DFT results

We ran r2SCAN ΔSCF on a Li–C defect pair (Liᵢ–C_Si) in low quartz (SiO₂) (charge +1, atom: C with 4 O at 1.37 to 1.43 Å, part of the defect) (remark: such values missed their lab check) and found that its core-level C 1s binding-energy shift (relative to C on Si's site at charge 0) is 1.16 eV, its initial-state part of the C 1s shift (relative to C on Si's site at charge 0) is 1.22 eV and its final-state (screening) part of the C 1s shift (relative to C on Si's site at charge 0) is -0.06 eV.
We ran r2SCAN ΔSCF on r2SCAN+rVV10 geometries on a C atom (bonded to H and 2 C; one of 3 alike) of intact adsorbed pyridine on bare m-ZrO₂(1̄11) surface (coverage 0.75 per nm²) (remark: not checked against measurements) and found that its core-level C 1s binding-energy shift (relative to C bonded to H and 2 C in gaseous pyridine, 1.39 and 1.39 Å from its heavy neighbours) is 0.11 eV, its initial-state part of the C 1s shift (relative to C bonded to H and 2 C in gaseous pyridine, 1.39 and 1.39 Å from its heavy neighbours) is 1.23 eV and its final-state (screening) part of the C 1s shift (relative to C bonded to H and 2 C in gaseous pyridine, 1.39 and 1.39 Å from its heavy neighbours) is -1.12 eV.
When a C atom (bonded to 3 H and C) of intact adsorbed EtSH on monoclinic HfO₂(1̄11) fluorinated to 18.3 F atoms/nm² (coverage 0.76 per nm²) is calculated with HSE06 ΔSCF on r2SCAN+rVV10 geometries (remark: not checked against measurements; the surface is metastable, as it has a lower form; a bond of the surface opens), the core-level C 1s binding-energy shift (relative to C bonded to 3 H and C in gaseous EtSH) is 0.16 eV.
When a C atom (bonded to 3 H and C; 2.7 Å above the adsorbate-free surface's top heavy atom) of intact adsorbed Ru(EtCp)2 on pristine α-Al₂O₃(0001) (coverage 0.73 per nm²) is calculated with r2SCAN ΔSCF on r2SCAN+rVV10 geometries (remark: not checked against measurements), the core-level C 1s binding-energy shift (relative to C bonded to 3 H and C in gaseous Ru(EtCp)2) is 0.39 eV, the initial-state part of the C 1s shift (relative to C bonded to 3 H and C in gaseous Ru(EtCp)2) is 1.46 eV and the final-state (screening) part of the C 1s shift (relative to C bonded to 3 H and C in gaseous Ru(EtCp)2) is -1.07 eV.
We ran PBEsol ΔSCF on r2SCAN+rVV10 geometries on a C atom (in C6H18N3Ti; bonded to 3 H and N; C-N 1.46 Å; one of 5 alike) of the adsorbed product of the step Ti(NMe2)4 → Ti(NMe2)3* + NMe2* on bare Mo(110) (coverage 0.89 per nm²) (remark: not checked against measurements; the product may have lower forms) and found that its core-level C 1s binding-energy shift (relative to C bonded to 3 H and N in gaseous Ti(NMe2)4, after adding the adsorbate-free surface's work function) is -0.56 eV.
We ran HSE06 ΔSCF on a C atom (bonded to 3 Si at 1.78 to 1.81 Å; 1.9 Å from the defect's centre; 1.2 Å into the 4H-SiC from the interface) at interstitial H (charge -1; 0.6 Å into the amorphous SiO2 from the interface) in a stack of SiO2 on 4H-SiC(1-100) (remark: atoms' shifts narrowly missed their lab check; one small model of the interface; the H stays a proton, with its electrons on the stack's own atoms) and found that its core-level C 1s binding-energy shift (relative to the mean line inside the 4H-SiC without the defect) is -2.06 eV.
We ran r2SCAN ΔSCF on r2SCAN+rVV10 geometries on a C atom (in C2H6N; bonded to 3 H and N; one of 2 alike) of reacted SiH(NMe2)3 (split into C4H13N2Si (on Si) and C2H6N (on Si)) on bare Si(100), with buckled dimers (p(2×2)) (coverage 0.85 per nm²) (remark: not checked against measurements; other products may be lower) and found that its core-level C 1s binding-energy shift (relative to C bonded to 3 H and N in gaseous SiH(NMe2)3) is -0.40 eV, its initial-state part of the C 1s shift (relative to C bonded to 3 H and N in gaseous SiH(NMe2)3) is 1.31 eV and its final-state (screening) part of the C 1s shift (relative to C bonded to 3 H and N in gaseous SiH(NMe2)3) is -1.71 eV.
When a C atom (in CH3In; bonded to 3 H and In) of reacted InMe3 (split into CH3In (on Ir) and 2 × CH3 (on Ir)) on bare (111)-oriented iridium surface (coverage 0.98 per nm²) is calculated with PBEsol ΔSCF on r2SCAN+rVV10 geometries (remark: not checked against measurements; other products may be lower; a charge-transfer final state, so the main line may lie higher), the core-level C 1s binding-energy shift (relative to C bonded to 3 H and In in gaseous InMe3, after adding the adsorbate-free surface's work function) is -0.09 eV.
When a C atom (bonded to H, N and 2 C; one of 2 alike) of intact adsorbed SiH3(NiPr2) on bare a-InGaZnO₄ surface (coverage 0.86 per nm²) is calculated with PBEsol ΔSCF on r2SCAN+rVV10 geometries (remark: not checked against measurements; one small patch, and a learned potential made the glass; partly dissociated, with a bond stretched by over 18%; at best metastable, as a reacted form is lower; a bond of the surface opens), the core-level C 1s binding-energy shift (relative to C bonded to H, N and 2 C in gaseous SiH3(NiPr2)) is 0.57 eV.
We ran r2SCAN ΔSCF on r2SCAN+rVV10 geometries on a C atom (in C9H10O3Ru; bonded to O and Ru, and to 3 Ru of the surface) of reacted tricarbonyl(2,3-dimethylbutadiene)ruthenium (split into C8H10O2Ru (on Ru) and CO (on Ru)) on bare (0001)-oriented ruthenium surface (coverage 0.99 per nm²) (remark: not checked against measurements; other products may be lower) and found that its core-level C 1s binding-energy shift (relative to C bonded to O and Ru in gaseous Ru(dmbd)(CO)3, after adding the adsorbate-free surface's work function) is -2.86 eV, its initial-state part of the C 1s shift (relative to C bonded to O and Ru in gaseous Ru(dmbd)(CO)3, after adding the adsorbate-free surface's work function) is 0.40 eV and its final-state (screening) part of the C 1s shift (relative to C bonded to O and Ru in gaseous Ru(dmbd)(CO)3, after adding the adsorbate-free surface's work function) is -3.26 eV.
We ran r2SCAN ΔSCF on r2SCAN+rVV10 geometries on a C atom (bonded to 3 H and C) of intact adsorbed EtSH on bare NiAl(110) surface (coverage 1.08 per nm²) (remark: not checked against measurements; the hole is probably overscreened in this small cell; a charge-transfer final state, so the main line may lie higher) and found that its core-level C 1s binding-energy shift (relative to C bonded to 3 H and C in gaseous EtSH, after adding the adsorbate-free surface's work function) is -0.15 eV and its final-state (screening) part of the C 1s shift (relative to C bonded to 3 H and C in gaseous EtSH, after adding the adsorbate-free surface's work function) is -1.41 eV.
When a C atom (bonded to 3 H and S) of intact adsorbed MeSO3H on bare TiN(100) (coverage 0.86 per nm²) is calculated with r2SCAN ΔSCF on r2SCAN+rVV10 geometries (remark: not checked against measurements; at best metastable, as a reacted form is lower), the core-level C 1s binding-energy shift (relative to C bonded to 3 H and S in gaseous MeSO3H, after adding the adsorbate-free surface's work function) is -1.93 eV, the initial-state part of the C 1s shift (relative to C bonded to 3 H and S in gaseous MeSO3H, after adding the adsorbate-free surface's work function) is 0.56 eV and the final-state (screening) part of the C 1s shift (relative to C bonded to 3 H and S in gaseous MeSO3H, after adding the adsorbate-free surface's work function) is -2.49 eV.